Hf2IrAgSn2 (R3m), +1.6% uniaxial strain along [1-100] / LDA (remark: doubtful) / conduction-band effective mass 0.43 m_e
rhombohedral S2W, biaxially strained by -2.25% in the (0001) plane, cell otherwise fixed / PBE+D3(BJ) / static dielectric constant 11.9
MgZn2O3 (C2/m), +0.8% uniaxial strain along [100] / rigid-ion Morse (force field) / E(ε) − E(0) 0.513 meV atom⁻¹ / uniaxial stress σ (positive in tension) 2.233 GPa
Ge2NiRu (P4/mmm) / PBEsol / formation energy -0.19 eV atom⁻¹
C2CrTa (R-3m) / PET-OMat-S (machine-learned potential) / bulk modulus 230 GPa
zincblende AlN, biaxially strained by +1.6% in the (001) plane / r2SCAN / lowest zone-center optical phonon frequency (negative if imaginary) 639.2 cm-1 / direction-averaged optical dielectric constant 4.284; vs experimental value: unstrained AlN (zinc blende, F-43m): electronic permittivity 4.2
Cd7S4Se3 (R3m) / Stillinger-Weber (force field) / shear modulus (VRH average) 36.64 GPa / Young's modulus E in the Hill approximation 90.73 GPa / c11 109.4 GPa / c12 33.76 GPa / c13 30.10 GPa / c33 113.1 GPa
Sc6InN7 (Immm) / LDA / formation energy -1.97 eV atom⁻¹
Al2GaInO6 (P-6m2) / PBEsol / formation energy -2.06 eV atom⁻¹
rocksalt CHf, +1% [001] uniaxial strain / PBEsol / theoretical electronic band gap 0.00 eV
ordered Sc0.5In0.5N (P4/mmm), +1.2% [110] uniaxial strain / PBE / theoretical electronic band gap 0.39 eV
Br3Cr, 2D sheet / r2SCAN+rVV10 / highest spin moment of any atom 3.010 μB